At the PBEsol (partly with r2SCAN force constants) + T-matrix and Boltzmann transport level, a zinc interstitial defect (Znᵢ) in beta-trisilicon tetranitride (neutral, 1e20 defects/cm³) (remark: the same calculation in r2SCAN missed its lab check; this method makes the pure crystal's conductivity far too high; rough, as an atom is too loosely held to be harmonic) shows an avg. phonon-defect relaxation rate 1/τ_def (f = 2 THz) of 1.8 ns⁻¹, an avg. phonon-defect relaxation rate 1/τ_def (f = 3 THz) of 20 ns⁻¹, an avg. phonon-defect relaxation rate 1/τ_def (f = 4 THz) of 43 ns⁻¹, an avg. phonon-defect relaxation rate 1/τ_def (f = 6 THz) of 57 ns⁻¹, an avg. phonon-defect relaxation rate 1/τ_def (f = 8 THz) of 85 ns⁻¹ and an avg. phonon-defect relaxation rate 1/τ_def (f = 12 THz) of 110 ns⁻¹. According to HSE06 (partly with r2SCAN force constants) + T-matrix and Boltzmann transport, Mo on Ga's site in beta-Ga2O3 in C2/m (tetrahedral Ga site, charge +1, 2 unpaired electrons, no free-carrier scattering, 1e20 defects/cm³) (remark: the same calculation in r2SCAN missed its lab check on dopants that give free carriers; the defect's scattering is probably a little low; leaves out scattering by the defect's spin or reorientation) has an avg. phonon-defect relaxation rate 1/τ_def (f = 1.5 THz) of 65 ns⁻¹, an avg. phonon-defect relaxation rate 1/τ_def (f = 2 THz) of 160 ns⁻¹, an avg. phonon-defect relaxation rate 1/τ_def (f = 3 THz) of 69 ns⁻¹, an avg. phonon-defect relaxation rate 1/τ_def (f = 4 THz) of 59 ns⁻¹ and an avg. phonon-defect relaxation rate 1/τ_def (f = 6 THz) of 52 ns⁻¹. According to PBEsol (partly with r2SCAN force constants) + T-matrix and Boltzmann transport, Cr on Zn's site in wurtzite ZnO in P63mc (charge +2, 2 unpaired electrons, no free-carrier scattering, 1e20 defects/cm³) (remark: the same calculation in r2SCAN missed its lab check on dopants that give free carriers; the defect's scattering is probably a little low; leaves out scattering by the defect's spin or reorientation) has an avg. phonon-defect relaxation rate 1/τ_def (f = 1.5 THz) of 1.3 ns⁻¹, an avg. phonon-defect relaxation rate 1/τ_def (f = 2 THz) of 4.8 ns⁻¹, an avg. phonon-defect relaxation rate 1/τ_def (f = 3 THz) of 48 ns⁻¹ and an avg. phonon-defect relaxation rate 1/τ_def (f = 4 THz) of 55 ns⁻¹. According to r2SCAN + T-matrix and Boltzmann transport, indium-site nickel (Ni_In) in cubic diindium trioxide (S6-symmetric In site, charge -1, 2 unpaired electrons, no free-carrier scattering, 1e20 defects/cm³) (remark: this method missed its lab check on dopants that give free carriers; the defect's scattering is probably a little low; leaves out scattering by the defect's spin or reorientation) has an avg. phonon-defect relaxation rate 1/τ_def (f = 0.5 THz) of 0.0072 ns⁻¹, an avg. phonon-defect relaxation rate 1/τ_def (f = 1 THz) of 0.11 ns⁻¹, an avg. phonon-defect relaxation rate 1/τ_def (f = 1.5 THz) of 0.59 ns⁻¹, an avg. phonon-defect relaxation rate 1/τ_def (f = 2 THz) of 2.0 ns⁻¹, an avg. phonon-defect relaxation rate 1/τ_def (f = 3 THz) of 22 ns⁻¹ and an avg. phonon-defect relaxation rate 1/τ_def (f = 4 THz) of 34 ns⁻¹. At the r2SCAN + T-matrix and Boltzmann transport level, an iron interstitial defect (Feᵢ) in monoclinic zirconium(IV) oxide (charge +3, 3 unpaired electrons, no free-carrier scattering, 1e20 defects/cm³) (remark: this method missed its lab check on dopants that give free carriers; the defect's scattering is probably a little low; leaves out scattering by the defect's spin or reorientation; the host's anharmonic force constants fit less well than usual) shows an avg. phonon-defect relaxation rate 1/τ_def (f = 1.5 THz) of 5.7 ns⁻¹, an avg. phonon-defect relaxation rate 1/τ_def (f = 2 THz) of 16 ns⁻¹, an avg. phonon-defect relaxation rate 1/τ_def (f = 3 THz) of 88 ns⁻¹, an avg. phonon-defect relaxation rate 1/τ_def (f = 4 THz) of 140 ns⁻¹, an avg. phonon-defect relaxation rate 1/τ_def (f = 6 THz) of 180 ns⁻¹ and an avg. phonon-defect relaxation rate 1/τ_def (f = 8 THz) of 170 ns⁻¹. At the PBEsol (partly with r2SCAN force constants) + T-matrix and Boltzmann transport level, H on O's site in ZnInGaO4 in R3m (ordered model, (1 Ga + 3 Zn)-coordinated O site, charge +1, no free-carrier scattering, 1e20 defects/cm³) (remark: the same calculation in r2SCAN missed its lab check on dopants that give free carriers; the defect's scattering is probably a little low; the real, disordered material conducts heat much less well) shows an avg. phonon-defect relaxation rate 1/τ_def (f = 0.5 THz) of 0.0081 ns⁻¹, an avg. phonon-defect relaxation rate 1/τ_def (f = 1 THz) of 0.19 ns⁻¹ and an avg. phonon-defect relaxation rate 1/τ_def (f = 1.5 THz) of 1.7 ns⁻¹. According to HSE06 (partly with r2SCAN force constants) + T-matrix and Boltzmann transport, an aluminum interstitial defect (Alᵢ) in cubic boron monophosphide (charge +2, 1 unpaired electron, no free-carrier scattering, 1e20 defects/cm³) (remark: the same calculation in r2SCAN missed its lab check on dopants that give free carriers; leaves out scattering by the defect's spin or reorientation; from a small supercell, whose images affect the defect strongly; the force constants are rough) has an avg. phonon-defect relaxation rate 1/τ_def (f = 1.5 THz) of 0.054 ns⁻¹, an avg. phonon-defect relaxation rate 1/τ_def (f = 2 THz) of 0.18 ns⁻¹, an avg. phonon-defect relaxation rate 1/τ_def (f = 3 THz) of 1.1 ns⁻¹, an avg. phonon-defect relaxation rate 1/τ_def (f = 4 THz) of 4.7 ns⁻¹, an avg. phonon-defect relaxation rate 1/τ_def (f = 6 THz) of 67 ns⁻¹ and an avg. phonon-defect relaxation rate 1/τ_def (f = 8 THz) of 130 ns⁻¹.